Simulation summary

According to CCSD(T)//ωB97X-D3(BJ), electron-impact dissociative attachment of CHCl₂Br gas forming CHCl₂ and Br⁻ (remark: not checked against measurements) has a thermochemical threshold energy at 0 K of -0.77 eV.
At the CCSD(T)//ωB97X-D3(BJ) level, gas-phase Sb(SH)₂⁺ production via e⁻ + Sb(SH)₃ → Sb(SH)₂⁺ + SH + 2e⁻ (remark: not checked against measurements) shows a thermochemical threshold energy at 0 K of 9.81 eV.
At the PBE0-D3(BJ)//ωB97X-D3(BJ) level, the gas-phase dissociative ionization e⁻ + Si(SiCl3)Cl → Si(SiCl3) + Cl⁺ + 2 e⁻ (remark: not checked against measurements) shows a thermochemical threshold energy at 0 K of 17.08 eV.
At the B2GP-PLYP-D3(BJ)//ωB97X-D3(BJ) level, the gas-phase dissociative ionization e⁻ + Mo(C4H6)(CO)3 → Mo(C4H6)(CO)2 + CO⁺ + 2 e⁻ (ligand: butadiene) (remark: not checked against measurements) shows a thermochemical threshold energy at 0 K of 15.99 eV.
According to PBE0-D3(BJ)//ωB97X-D3(BJ), the gas-phase dissociative ionization e⁻ + SiFClBrI → SiClBrI + F⁺ + 2 e⁻ (remark: not checked against measurements) has a thermochemical threshold energy at 0 K of 23.53 eV.
At the ωB97M-V//ωB97X-D3(BJ) level, the gas-phase dissociative ionization e⁻ + AlHMe2 → AlHMe + CH3⁺ + 2 e⁻ (remark: not checked against measurements) shows a thermochemical threshold energy at 0 K of 13.36 eV.
At the PBE0-D3(BJ)//ωB97X-D3(BJ) level, the gas-phase dissociative electron attachment e⁻ + Ta(O)Me → TaMe⁻ + O (remark: not checked against measurements) shows a thermochemical threshold energy at 0 K of 7.30 eV.
According to PBE0-D3(BJ)//ωB97X-D3(BJ), electron-impact dissociative attachment of TiH₂F₂ gas forming TiHF₂ and H⁻ (remark: not checked against measurements) has a thermochemical threshold energy at 0 K of 1.69 eV.
At the PBE0-D3(BJ)//ωB97X-D3(BJ) level, electron-impact dissociative attachment of Si(CF₃)F₂ gas forming Si(CF₃)F and F⁻ (remark: not checked against measurements) shows a thermochemical threshold energy at 0 K of 1.83 eV.
At the CCSD(T)//ωB97X-D3(BJ) level, the polar dissociation of an isolated TaFCl₃ molecule to TaCl₃⁺ and F⁻ by electron impact (remark: not checked against measurements) shows a thermochemical threshold energy at 0 K of 10.05 eV.
According to B2GP-PLYP-D3(BJ)//ωB97X-D3(BJ), the gas-phase dissociative electron attachment e⁻ + CH2OMe → CH3OCH + H⁻ (parent molecule: methoxymethyl radical) (remark: not checked against measurements) has a thermochemical threshold energy at 0 K of 2.95 eV.
At the CCSD(T)//ωB97X-D3(BJ) level, electron-impact dissociative attachment of HfCl₂Br₂ gas forming HfCl₂Br and Br⁻ (remark: not checked against measurements) shows a thermochemical threshold energy at 0 K of 1.24 eV.
According to r2SCAN-D4//ωB97X-D3(BJ), the gas-phase ion-pair formation e⁻ + SnF4(py) → SnF4⁻ + pyridine⁺ + e⁻ (py: pyridine) (remark: not checked against measurements) has a thermochemical threshold energy at 0 K of 7.62 eV.
According to CCSD(T)//ωB97X-D3(BJ), the EI fragmentation pathway AgCl + e⁻ → Ag⁺ + Cl + 2e⁻ (gas phase) (remark: not checked against measurements) has a thermochemical threshold energy at 0 K of 10.68 eV.
According to CCSD(T)//ωB97X-D3(BJ), electron-impact dissociative attachment of ZrH₃ gas forming ZrH₂ and H⁻ (remark: not checked against measurements) has a thermochemical threshold energy at 0 K of 2.43 eV.
According to B2GP-PLYP-D3(BJ)//ωB97X-D3(BJ), electron-impact dissociative attachment of RhHCl₂ gas forming RhHCl and Cl⁻ (remark: not checked against measurements; a ground state's spin is unsure) has a thermochemical threshold energy at 0 K of -0.65 eV.